Q: What does rev-vdW-DF2 give for the reaction NH3* → NH2* + H* on Ir(211) precovered with 1.8 CH2CHCH2 per nm² (1.09 nm² cell)?
A: The r(N···H) of the scissile bond in the transition structure is 1.57 Å, the magnitude of the TS imaginary frequency with the slab atoms held fixed is 948 cm-1, the q_Bader(ads) at the TS is -0.11 e and the ZPE correction to Ea,fwd is -0.22 eV.

Q: What does rev-vdW-DF2 give for the splitting of surface-bound NH3 into surface-bound NH2 and H on the rhodium (111) surface already carrying 1.9 ethylcyclopentadienyl ligands per square nanometer (1.57 nm² cell)?
A: The r(N···H) of the scissile bond in the transition structure is 1.64 Å, the magnitude of the TS imaginary frequency with the slab atoms held fixed is 902 cm-1, the q_Bader(ads) at the TS is -0.22 e and the ZPE correction to Ea,fwd is -0.27 eV.

Q: What does rev-vdW-DF2 give for bond cleavage in Ta(CH3O)2(NH3)* yielding Ta(CH3O)2(NH2)* + H* on ε-TaN(10-11) terminated by N atoms?
A: The r(N···H) of the scissile bond in the transition structure is 1.37 Å, the magnitude of the TS imaginary frequency with the slab atoms held fixed is 1347 cm-1, the q_Bader(ads) at the TS is 0.68 e and the ZPE correction to Ea,fwd is -0.16 eV.

Q: What does rev-vdW-DF2 give for the reaction Hf(N(CH3)2)2Cp(NH)* → Hf(HN(CH3)2)(N(CH3)2)CpN* on Hf/N-terminated HfN(100) (remark: the barrier may be far too high, as the path may not begin at the reactant's lowest pose; further bonds break past the saddle)?
A: The r(N···H) of the scissile bond in the transition structure is 1.21 Å, the N-H separation at the saddle point for the nascent bond is 1.40 Å, the magnitude of the TS imaginary frequency with the slab atoms held fixed is 988 cm-1, the q_Bader(ads) at the TS is -1.02 e and the ZPE correction to Ea,fwd is -0.14 eV.